crystal	case	functional	Wiberg bond order between the central Ta and the leaving O	IAO net charge q(Ta) of the central atom [e]	leaving O atom charge (IAO) [e]
the transition state in the aqueous cleavage of the Ta-O bond of TaO(OH)2-OTaO(OH)2 (a cluster model of Ta2O5) by water	no further explicit waters, etchant at 1 mol/L, hydrolysis; at this point: Ta-O breaks	ωB97M-V/SMD//B3LYP-D4	0.05	1.99	-0.79